Formula  Method  F_vib(50 K) [meV atom⁻¹]  F_vib(100 K) [meV atom⁻¹]  F_vib(200 K) [meV atom⁻¹]  F_vib(298 K) [meV atom⁻¹]  F_vib(600 K) [meV atom⁻¹]  F_vib(1000 K) [meV atom⁻¹]
6H-perovskite Ba3LuRu2O9  r2SCAN meta-GGA  55  52  39  17  -87  -281
α-beryllium iodide  r2SCAN+rVV10  33  25  -1  -38  -192  -454